First-principles data

harmonic transition-state theory on RPBE//rev-vdW-DF2 gives the reaction SiCl* → Cl* + Si* on Si-terminated MnP-type RhSi(011) (axes b < a < c) a log10 kf(200 °C) in s⁻¹ of 7.1, a log10 kf(300 °C) in s⁻¹ of 8.0, a log10 kf(400 °C) in s⁻¹ of 8.6 and a lg(k_rev/s⁻¹) at 300 °C, site-normalised, unit coverages of 5.7. harmonic transition-state theory on rev-vdW-DF2 predicts that MoO(HCl)(NH2)Cl* → MoO(NH2)Cl* + HCl* on the Mo/N-terminated β-Mo2N(001) surface (remark: this method missed its lab check on barriers) has a log10 kf(200 °C) in s⁻¹ of 9.7, a log10 kf(300 °C) in s⁻¹ of 10.2, a log10 kf(400 °C) in s⁻¹ of 10.6 and a lg(k_rev/s⁻¹) at 300 °C, site-normalised, unit coverages of 7.4. harmonic transition-state theory on rev-vdW-DF2 predicts that the reaction HF* + O* → OH* + F* on Ir(211) (remark: this method missed its lab check on barriers) has a log10 k_fwd (s⁻¹ per site, unit coverages) at 200 °C of 11.1, a log10 k_fwd (s⁻¹ per site, unit coverages) at 300 °C of 11.1, a log10 k_fwd (s⁻¹ per site, unit coverages) at 400 °C of 11.0 and a lg(k_rev/s⁻¹) at 300 °C, site-normalised, unit coverages of 7.8. harmonic transition-state theory on rev-vdW-DF2 predicts that the reaction CH3C(C)CHC(CH)CH3* → CH3C(C)CHC(C)CH3* + H* on Ru(0001) (remark: this method missed its lab check on barriers) has a log10 kf(200 °C) in s⁻¹ of 12.3, a log10 kf(300 °C) in s⁻¹ of 12.5, a log10 kf(400 °C) in s⁻¹ of 12.6 and a lg(k_rev/s⁻¹) at 300 °C, site-normalised, unit coverages of 8.1. harmonic transition-state theory on r2SCAN+rVV10//rev-vdW-DF2 predicts that C2H2* → 2 CH* on B-precovered Rh(111) (23.8 B/nm²) (lateral cell area: 1.01 nm²) (remark: the same calculation in rev-vdW-DF2 missed its lab check on clean surfaces' barriers; the surface itself rearranges; the layer rearranges into a lower form than its reference; the layer has a lower arrangement that the search missed; counts from the reactant's rearranged layer; the top may be too high, as its layer is in a higher form than the reactant's; the slab's lower magnetic state isn't used) has a log10 kf(200 °C) in s⁻¹ of 1.0, a log10 kf(300 °C) in s⁻¹ of 3.0, a log10 kf(400 °C) in s⁻¹ of 4.5 and a lg(k_rev/s⁻¹) at 300 °C, site-normalised, unit coverages of -1.0. harmonic transition-state theory on r2SCAN+rVV10//rev-vdW-DF2 gives the reaction CH2CH* → CH2C* + H* on Al-terminated Al3Ta(110) (remark: the same calculation in rev-vdW-DF2 missed its lab check on barriers) a log10 kf(200 °C) in s⁻¹ of 5.8, a log10 kf(300 °C) in s⁻¹ of 7.0, a log10 kf(400 °C) in s⁻¹ of 7.9 and a lg(k_rev/s⁻¹) at 300 °C, site-normalised, unit coverages of 10.1. harmonic transition-state theory on optB88-vdW//rev-vdW-DF2 predicts that scission of surface-bound CH2NH2 into surface-bound CH2 and NH2 on the Hf/N termination of HfN(100) (remark: the same calculation in rev-vdW-DF2 missed its lab check on barriers; the program warned about an electronic state) has a log10 kf(200 °C) in s⁻¹ of 4.7, a log10 kf(300 °C) in s⁻¹ of 6.4, a log10 kf(400 °C) in s⁻¹ of 7.6 and a lg(k_rev/s⁻¹) at 300 °C, site-normalised, unit coverages of 2.8. harmonic transition-state theory on rev-vdW-DF2 predicts that the elementary step MoOCl* → MoO* + Cl* on Si-terminated MoSi2(10-11) (hexagonal phase) (remark: this method missed its lab check on barriers) has a log10 kf(200 °C) in s⁻¹ of 3.0, a log10 kf(300 °C) in s⁻¹ of 4.7, a log10 kf(400 °C) in s⁻¹ of 5.9 and a lg(k_rev/s⁻¹) at 300 °C, site-normalised, unit coverages of 7.3. harmonic transition-state theory on rev-vdW-DF2 predicts that the reaction AlH(CH3CH(CH3)O)* → AlH* + CH3CH(CH3)O* on Al-terminated γ-TiAl(110) (remark: this method missed its lab check on barriers) has a log10 kf(200 °C) in s⁻¹ of 7.0, a log10 kf(300 °C) in s⁻¹ of 7.9, a log10 kf(400 °C) in s⁻¹ of 8.6 and a lg(k_rev/s⁻¹) at 300 °C, site-normalised, unit coverages of 9.4. harmonic transition-state theory on rev-vdW-DF2 predicts that the reaction cyclo[CH(SiH)CHCHCHCH]* → (Cp)* + SiH* on Co/Si-terminated CoSi(100) (remark: this method missed its lab check on barriers) has a log10 kf(200 °C) in s⁻¹ of 5.7, a log10 kf(300 °C) in s⁻¹ of 7.2, a log10 kf(400 °C) in s⁻¹ of 8.3 and a lg(k_rev/s⁻¹) at 300 °C, site-normalised, unit coverages of 8.6. harmonic transition-state theory on r2SCAN+rVV10//rev-vdW-DF2 gives splitting of chemisorbed SiF4 into adsorbed SiF3 and a fluorine adatom on Si-terminated WSi2(112) with the tetragonal structure (remark: the same calculation in rev-vdW-DF2 missed its lab check on barriers; DFT didn't follow the whole path) a log10 kf(200 °C) in s⁻¹ of 1.4, a log10 kf(300 °C) in s⁻¹ of 3.1, a log10 kf(400 °C) in s⁻¹ of 4.3, a lg(k_rev/s⁻¹) at 300 °C, site-normalised, unit coverages of -6.3 and a log10 of the reactive sticking coefficient at 300 °C of -9.7. harmonic transition-state theory on RPBE//rev-vdW-DF2 predicts that CH3CCH2(ads) → CH2CCH2(ads) + H(ads) on Al-terminated θ-phase CuAl2(001) has a log10 kf(200 °C) in s⁻¹ of -2.5, a log10 kf(300 °C) in s⁻¹ of 0.2, a log10 kf(400 °C) in s⁻¹ of 2.1 and a lg(k_rev/s⁻¹) at 300 °C, site-normalised, unit coverages of 3.9. harmonic transition-state theory on optB88-vdW//rev-vdW-DF2 gives CCHCHCC(a) → CHCHC(a) + C2(a) on the molybdenum (321) surface (remark: the same calculation in rev-vdW-DF2 missed its lab check on barriers) a log10 kf(200 °C) in s⁻¹ of 2.6, a log10 kf(300 °C) in s⁻¹ of 4.5, a log10 kf(400 °C) in s⁻¹ of 5.8 and a lg(k_rev/s⁻¹) at 300 °C, site-normalised, unit coverages of 1.4. harmonic transition-state theory on optB88-vdW//rev-vdW-DF2 gives the reaction Ta(CH3O)* → Ta* + CH3O* on Si-terminated TaSi2(10-12) (remark: the same calculation in rev-vdW-DF2 missed its lab check on barriers; the saddle has no imaginary mode on a rigid slab; the barrier may be too low, as DFT didn't follow the whole path) a log10 kf(200 °C) in s⁻¹ of -6.9, a log10 kf(300 °C) in s⁻¹ of -3.7, a log10 kf(400 °C) in s⁻¹ of -1.4 and a lg(k_rev/s⁻¹) at 300 °C, site-normalised, unit coverages of 6.7. harmonic transition-state theory on r2SCAN+rVV10//rev-vdW-DF2 predicts that *Ti(NH2)F2 + *H → *Ti(NH2)F + *HF on the mixed N/Ti-terminated TiN(100) surface (remark: the same calculation in rev-vdW-DF2 missed its lab check on barriers; freeing the products takes more than this barrier; a reactant or product has no intact minimum) has a log10 k_fwd (s⁻¹ per site, unit coverages) at 200 °C of -7.7, a log10 k_fwd (s⁻¹ per site, unit coverages) at 300 °C of -4.1 and a log10 k_fwd (s⁻¹ per site, unit coverages) at 400 °C of -1.6. harmonic transition-state theory on optB88-vdW//rev-vdW-DF2 predicts that the reaction TiCpCl3* → TiCl3* + (Cp)* on Si-terminated C54-TiSi2(111) precovered with 8.8 Cl per nm² (1.36 nm² cell) (remark: the same calculation in rev-vdW-DF2 missed its lab check on clean surfaces' barriers; the surface itself rearranges; the layer rearranges into a lower form than its reference; counts from the reactant's rearranged layer; the top may be too high, as its layer is in a higher form than the reactant's; the search may have missed a lower arrangement of the layer; may include a further rebuilding of the surface; a lower path may have been missed; only an estimate, as no saddle converged; may be too fast, as any rise to the separated fragments isn't counted) has a log10 kf(200 °C) in s⁻¹ of -27.2, a log10 kf(300 °C) in s⁻¹ of -20.1 and a log10 kf(400 °C) in s⁻¹ of -15.0. harmonic transition-state theory on RPBE//rev-vdW-DF2 predicts that the reaction SiF2* → SiF* + F* on Ni/Si-terminated NiSi(111) (remark: the surface itself rearranges; no saddle, as the path falls straight to the products) has a log10 kf(200 °C) in s⁻¹ of 5.8, a log10 kf(300 °C) in s⁻¹ of 6.9, a log10 kf(400 °C) in s⁻¹ of 7.7, a lg(k_rev/s⁻¹) at 300 °C, site-normalised, unit coverages of 2.0 and a log10 of the reactive sticking coefficient at 300 °C of 0.0. harmonic transition-state theory on RPBE//rev-vdW-DF2 gives the reaction Ru(Me-amd)2(CO)* → Ru(Me-amd)(CO)* + Me-amd* on Al-terminated RuAl(100) (Me-amd: N,N'-dimethylacetamidinate) (remark: the barrier may be too low, as DFT didn't follow the whole path) a log10 kf(200 °C) in s⁻¹ of 11.0, a log10 kf(300 °C) in s⁻¹ of 11.5, a log10 kf(400 °C) in s⁻¹ of 11.8 and a lg(k_rev/s⁻¹) at 300 °C, site-normalised, unit coverages of 0.5. harmonic transition-state theory on RPBE//rev-vdW-DF2 predicts that the surface dissociation step CH2N* + * → HCN* + H* on Al/Rh-terminated RhAl(110) has a log10 kf(200 °C) in s⁻¹ of 3.1, a log10 kf(300 °C) in s⁻¹ of 4.9, a log10 kf(400 °C) in s⁻¹ of 6.2 and a lg(k_rev/s⁻¹) at 300 °C, site-normalised, unit coverages of 5.6. harmonic transition-state theory on optB88-vdW//rev-vdW-DF2 gives PF3* -> PF2* + F* on δ-Ni2Si(100) with Ni termination, in the b < a < c setting (remark: the same calculation in rev-vdW-DF2 missed its lab check on barriers) a log10 kf(200 °C) in s⁻¹ of 0.8, a log10 kf(300 °C) in s⁻¹ of 2.9, a log10 kf(400 °C) in s⁻¹ of 4.4, a lg(k_rev/s⁻¹) at 300 °C, site-normalised, unit coverages of 1.9 and a log10 of the reactive sticking coefficient at 300 °C of -0.3. harmonic transition-state theory on optB88-vdW//rev-vdW-DF2 predicts that the reaction CH3C(CH2)CH2* → tmm* + H* on Ru/Si-terminated CsCl-type RuSi(110) (tmm: trimethylenemethane) (remark: the same calculation in rev-vdW-DF2 missed its lab check on barriers) has a log10 kf(200 °C) in s⁻¹ of 2.0, a log10 kf(300 °C) in s⁻¹ of 3.8, a log10 kf(400 °C) in s⁻¹ of 5.1 and a lg(k_rev/s⁻¹) at 300 °C, site-normalised, unit coverages of 6.7. harmonic transition-state theory on rev-vdW-DF2 predicts that the reaction CH2C(O)CHCC* → CCCHCO* + CH2* on Si-terminated CoSi2(111) (remark: this method missed its lab check on barriers) has a log10 kf(200 °C) in s⁻¹ of 0.4, a log10 kf(300 °C) in s⁻¹ of 2.7, a log10 kf(400 °C) in s⁻¹ of 4.3 and a lg(k_rev/s⁻¹) at 300 °C, site-normalised, unit coverages of 7.8. harmonic transition-state theory on optB88-vdW//rev-vdW-DF2 gives the reaction SiH4* + F* → SiH3* + HF* on Si-terminated PtSi(011) (axes b < a < c) (remark: the same calculation in rev-vdW-DF2 missed its lab check on barriers) a log10 k_fwd (s⁻¹ per site, unit coverages) at 200 °C of -8.6, a log10 k_fwd (s⁻¹ per site, unit coverages) at 300 °C of -5.1, a log10 k_fwd (s⁻¹ per site, unit coverages) at 400 °C of -2.6 and a lg(k_rev/s⁻¹) at 300 °C, site-normalised, unit coverages of 3.5. harmonic transition-state theory on RPBE//rev-vdW-DF2 gives the reaction Co(CH3CH(CH2)NC(CH3)NCH(CH3)CH3)(iPr-amd)* → Co(iPr-amd)* + CH3CH(CH2)NC(CH3)NCH(CH3)CH3* on Al/Co-terminated CoAl(110) (iPr-amd: N,N'-diisopropylacetamidinate) (remark: the program warned about an electronic state) a log10 kf(200 °C) in s⁻¹ of 0.2, a log10 kf(300 °C) in s⁻¹ of 2.4, a log10 kf(400 °C) in s⁻¹ of 3.9 and a lg(k_rev/s⁻¹) at 300 °C, site-normalised, unit coverages of -7.2.